Q: What does HSE06 hybrid DFT give for the vacancy–Cl complex (V_{Si}–Cl_{C}) in 4H-SiC (4H polytype, charge +2, spin 3/2, on the hexagonal site of Si and the quasi-cubic site of C, about Cs symmetry, nucleus: C with 3 Si at 1.84 to 1.85 Å, with the most spin, mean of 3 alike) (remark: a state with opposed spins is lower; the ground state is unsure)?
A: The isotropic ¹³C hyperfine coupling constant is 32.8 MHz, the anisotropic ¹³C HFC A_aniso (A∥ = A_iso + 2A_aniso) is 21.4 MHz, the net spin within the atom's Voronoi cell is 0.757 electrons, the PAW-sphere s spin population of the atom is 0.026 electrons and the integrated p spin density inside the atomic PAW sphere is 0.364 electrons.